Computed values

Crystal; Symmetry; Case; Theory; Result
K2CsHSe2O8; Cm; -; hybrid DFT (HSE06); "mean nearest-neighbour (NN) distance of cesium for a coordination number of 9 3.176 Å; mean nearest-neighbour (NN) distance of potassium for a coordination number of 9 3.052 Å"
β-AuTi3; Pm-3n; Sc_Au, site fraction 1/8; DFT (r2SCAN); "cell parameter a 5.116 Å; mean distance between the dopant and its 12 nearest neighbours 2.932 Å; per-atom volume change ΔV/V0 1.700 %"
HfTi3CrN4; Cm; -; HSE03; calculated energy band gap 0.00 eV
NiCo2VSi5 (11-20); P3m1; 7.5 Å slab; r²SCAN+rVV10; surface energy σ 2.33 J/m^2